Computed values

| formula | space group | case | theory | remark | result |
|---|---|---|---|---|---|
| Cu4Pd2Co8NiPt | I4/mmm | - | MACE-MPA-0 (machine-learned potential) | - | enthalpy of formation 0.09 eV/atom |
| Hf2NbC3 | P-3m1 | neutral C vacancy (next to 3 Hf and 3 Nb), 24-atom cell, from the pure elements | LAK | doubtful: it includes the strain energy of another functional's geometry | formation energy E_f 1.22 eV |
| RhPdNi2Ge2 | P4mm | neutral Rh vacancy, 24-atom cell | SCAN+rVV10 | - | average DOS within approximately ±0.4 eV of the Fermi level 0.360 states/eV per atom |
| rhombohedral RuZn3CaO6 | R-3c | - | r²SCAN | - | highest spin magnetic moment among all atomic sites 1.593 μ_B |
| RhPO5 | C2/c | neutral P interstitial, 28-atom cell | vdW-DF-cx | - | average DOS within approximately ±0.4 eV of the Fermi level 0.292 states/eV per atom; DOS spin polarization near E_F -2.63 %; net spin magnetisation per cell 0.534 μ_B; highest spin magnetic moment among all atomic sites 0.259 μ_B |
| Pb3S2Se | C2/c | (010) surface, 6.3 Å film | PBEsol | - | work function Φ 4.34 eV |
| cubic NiUSr2O6 | Fm-3m | - | PBEsol+SOC | - | magnetization M 0.20 μB per atom |
| monoclinic Cu3Pd8 | C2/m | substitutional Zn impurity at the Cu site (Zn_{Cu}) (next to 1 Cu and 11 Pd), 1 of 9 replaced | vdW-DF-cx | - | average DOS within approximately ±0.4 eV of the Fermi level 1.188 states/eV per atom |
| monoclinic AgBO2 | C2/c | - | PBEsol | - | bulk modulus 82 GPa |
| cubic CuPd2Mg | Fm-3m | (110) slab, 6.4 Å slab | HSE06 | doubtful | work function Φ 4.32 eV |
| Fr2HgF6 | Fm-3m | - | r²SCAN | - | unit cell dimension a 9.306 Å |
| KLi2Sb | - | (010) film, about 14 Å thick (on the ordered crystal's own axes), with In for the outermost Li | PBEsol | - | average nearest-neighbor distance 2.987 Å; vertical distance between the top and bottom atoms 14.35 Å; nearest-neighbor distance between a substituted site and the rest of the film 3.102 Å |